Calculated properties

At the LDA level, the neutral V(Ga) defect in rhombohedral GaP (space group R-3m) (28-atom cell, P-rich) (remark: doubtful: it includes the strain energy of another functional's geometry) shows a defect formation energy of 2.54 eV.

At the SevenNet-l3i5 (machine-learned potential) level, the neutral V(N) defect in tetragonal In2GaAlN4 (space group I-4) (32-atom cell, from the pure elements) shows a defect formation energy of 2.92 eV.

According to MACE-MPA-0+D3(BJ) (machine-learned potential), the neutral V(Pb) defect (site 1 of 2) in orthorhombic Pb3ZrTi2O9 (space group Pmm2) (30-atom cell, from the pure elements) has a defect formation energy of 3.94 eV.

According to PBE+D3(BJ), the neutral Li(i) defect in rhombohedral InAlN2 (space group R-3m) (under -0.5% of biaxial strain in the (0001) plane (on the ordered crystal's own axes), 28-atom cell, from the pure elements) (remark: doubtful: it includes the strain energy of another functional's geometry) has a defect formation energy of 3.14 eV.

At the PET-OMat-S (machine-learned potential) level, the neutral S(Pb) defect in orthorhombic PbSnS2 (space group Amm2) (24-atom cell, from the pure elements) shows a defect formation energy of 2.55 eV.

At the PBEsol level, the neutral V(Ni) defect (next to 3 Lu, 4 Sb and 1 Sc) in rhombohedral LuScNi2Sb2 (space group R3m) (24-atom cell, from the pure elements) shows a defect formation energy of 0.93 eV.

According to SevenNet-l3i5 (machine-learned potential), the neutral V(Hf) defect (site 1 of 3) in trigonal Hf5ZrN6 (space group P-3m1) (36-atom cell, from the pure elements) has a defect formation energy of 2.18 eV.

According to PBEsol, the neutral P(i) defect in hexagonal CaCuP (space group P63/mmc) (24-atom cell, from the pure elements) has a defect formation energy of 1.55 eV.

According to PET-OMAD-S (machine-learned potential), the neutral Ge(Ti) defect in monoclinic TiGeSi (space group C2/c) (36-atom cell, from the pure elements) has a defect formation energy of 3.93 eV.

According to r2SCAN+rVV10, a neutral Ga-on-Al antisite (site 4 of 4) in GaAl4N5 (space group R3m) (40-atom cell, from the pure elements) (remark: doubtful: it includes the strain energy of another functional's geometry) has a defect formation energy of 1.93 eV.

At the PBE level, a neutral Ir vacancy (14-fold site) in Mg2Ir4GaSb (space group R-3m) (32-atom cell, from the pure elements) shows a defect formation energy of -0.49 eV.

According to LDA, the neutral V(Zn) defect (site 1 of 2) in hexagonal HgZn2S3 (space group P63mc) (36-atom cell, from the pure elements) (remark: doubtful: it includes the strain energy of another functional's geometry) has a defect formation energy of 4.03 eV.

At the r²SCAN level, the neutral V(Zr) defect in rhombohedral ZrTiNO (space group R3m) (28-atom cell, from the pure elements) shows a defect formation energy of 0.35 eV.

At the PBEsol level, the neutral V(N) defect (site 3 of 4) in orthorhombic HfZr2TiN4 (space group Pmm2) (32-atom cell, from the pure elements) shows a defect formation energy of 3.36 eV.

According to RPBE, the neutral Mo(V) defect in trigonal VMo3N4 (space group P-3m1) (32-atom cell, from the pure elements) (remark: doubtful: it includes the strain energy of another functional's geometry) has a defect formation energy of 1.69 eV.

According to LDA, a neutral N vacancy (next to 4 Hf and 2 Zr) in Hf3ZrN4 (space group I4/mmm) (32-atom cell, from the pure elements) (remark: doubtful: it includes the strain energy of another functional's geometry) has a defect formation energy of 4.00 eV.